Computed values

With M06-2X, we obtain for ordered Mg0.125Hg0.25Zn0.625S (P3m1, no. 156) a calculated smallest direct gap of 4.245 eV.
Calculations on SnZnS2 (R3m, no. 160) with EV93 yield a calculated smallest direct gap of 1.516 eV.